DFT results

Task: estimate the rev-vdW-DF2 result for the CCCCC adsorbate on Ir(211).
Answer: shortest C-Ir distance (adsorbate C, surface Ir) 1.99 Å and length of the longest C-C bond within the adsorbed species 1.36 Å